Simulation summary

tetragonal Sr4InP (space group P4/mmm); r2SCAN; field gradient's asymmetry (Sr): 0.01; field gradient Vzz (In): 7.59 ×10²¹ V/m²
monoclinic La2Rh2Au3 (space group C2/m); r2SCAN; field gradient's asymmetry (La): 0.06
monoclinic Mg2RhAu3 (space group Pm); r2SCAN; field gradient's asymmetry (Rh): 0.28
orthorhombic TlHgSbTe3 (space group Cmc2_1); r2SCAN+rVV10; field gradient's asymmetry (Tl): 0.04; field gradient Vzz (Hg): -11.2 ×10²¹ V/m²; field gradient's asymmetry (Hg): 0.86; quadrupole coupling size (Hg): 104 MHz; highest NQR line (Hg): 58.3 MHz
monoclinic Mg2Ag8Au (space group C2/m); r2SCAN; field gradient's asymmetry (Mg): 0.06; field gradient Vzz (Au): 3.53 ×10²¹ V/m²; field gradient's asymmetry (Au): 0.10
AgAuZn5 (space group Imma); r2SCAN; field gradient's asymmetry (Ag): 0.46; field gradient Vzz (Au): 5.96 ×10²¹ V/m²; field gradient's asymmetry (Au): 0.64; quadrupole coupling size (Au): 78.9 MHz; highest NQR line (Au): 42.0 MHz
orthorhombic La2Mg4CoPt (space group Amm2); r2SCAN; field gradient's asymmetry (Co): 0.46; field gradient Vzz (Pt): 31.8 ×10²¹ V/m²; field gradient's asymmetry (Pt): 0.57
trigonal AgPtIrO6 (space group P-31c); r2SCAN; field gradient's asymmetry (Ag): 0.42; field gradient Vzz (Ir): 8.22 ×10²¹ V/m²; field gradient's asymmetry (Ir): 0.14; quadrupole coupling size (Ir): 162 MHz; highest NQR line (Ir): 81.4 MHz
La2AuGa12 (space group P4/nbm); r2SCAN; field gradient's asymmetry (La): 0.30; field gradient Vzz (Au): 6.48 ×10²¹ V/m²; field gradient's asymmetry (Au): 0.00
TaNbRhPt (space group Pmmm); r2SCAN; field gradient's asymmetry (Rh): 0.14; field gradient Vzz (Pt): -6.23 ×10²¹ V/m²; field gradient's asymmetry (Pt): 0.08
orthorhombic MnNiRhPt (space group Pmmm); r2SCAN; field gradient's asymmetry (Mn): 0.13
monoclinic PdAuTe4 (space group P2/m); r2SCAN+rVV10; field gradient's asymmetry (Pd): 0.21; field gradient Vzz (Au): 21.0 ×10²¹ V/m²; field gradient's asymmetry (Au): 0.34
TaRuRhPt (space group Pmmm); r2SCAN; field gradient's asymmetry (Ta): 0.63; highest NQR line (Ta): 21.6 MHz; field gradient's asymmetry (Ru): 0.02
triclinic AgFeO4 (space group P-1); r2SCAN+U; field gradient's asymmetry (Ag): 0.61; field gradient's asymmetry (Fe): 0.47
tetragonal SrCoIrB2 (space group I-4m2); r2SCAN; field gradient's asymmetry (Ir): 0.00; quadrupole coupling size (Ir): 683 MHz; highest NQR line (Ir): 342 MHz
trigonal HfZr3C2 (space group P-3m1); r2SCAN; field gradient's asymmetry (Hf): 0.00
rhombohedral CaLa2N (space group R-3m); r2SCAN+rVV10; field gradient's asymmetry (N): 0.00; quadrupole coupling size (N): 0.056 MHz; highest NQR line (N): 0.042 MHz
monoclinic CoIr3 (space group C2/m); r2SCAN; field gradient's asymmetry (Co): 0.13
orthorhombic Au4Bi (space group Imma); r2SCAN; field gradient's asymmetry (Bi): 0.11
orthorhombic Ni2Pt (space group Immm); r2SCAN; field gradient's asymmetry (Ni): 0.44; field gradient Vzz (Pt): -8.36 ×10²¹ V/m²; field gradient's asymmetry (Pt): 0.62
orthorhombic SrAgAu2Ge (space group Imm2); r2SCAN; field gradient's asymmetry (Sr): 0.02; field gradient's asymmetry (Ag): 0.69
orthorhombic TaFeNiPt (space group Pmmm); r2SCAN; field gradient's asymmetry (Ta): 0.08
orthorhombic Sc5MnIr6 (space group Immm); r2SCAN; field gradient's asymmetry (Mn): 0.56
Ba2AgAu4In3 (space group P-4m2); r2SCAN; field gradient's asymmetry (Ba): 0.17